Calculated properties

a Th4Pr3N7(02-21) slab (R3, no. 146) was studied in r2SCAN, where its surface energy σ equals 1.31 J/m2.
Y3LaSrGe3O13 (P63, no. 173) (temperature: 300) was studied in Boltzmann equation in PET-MAD, on a structure that the potential relaxed and DFT didn't, where its average lattice thermal conductivity at 300 K from the Boltzmann transport equation with a machine-learned potential equals 1.62 W/(m K), its BTE-calculated κ_latt in the direction of easiest heat flow at 300 K (ML interatomic potential) equals 2.15 W/(m K), its lowest directional lattice thermal conductivity at 300 K from the Boltzmann transport equation with a machine-learning interatomic potential equals 1.35 W/(m K), its κph anisotropy ratio (max/min, 300 K, MLFF + BTE) equals 1.59, its mean lattice contribution to the thermal conductivity at 300 K with all elements monoisotopic (Boltzmann equation, machine-learnt potential) equals 1.62 W/(m K) and its avg. phonon linewidth/frequency (300 K, BTE, ML potential) equals 3.17 %.
Sc4TiN5 (I4/m) was studied in r2SCAN, where its net magnetization equals 0.00 μB per atom.
MgSb2Se2S2 (C2/m) was studied in MPB, on r2SCAN with the gap of HSE06, where its minimum pitch between two waveguides at 1310 nm equals 1083 nm.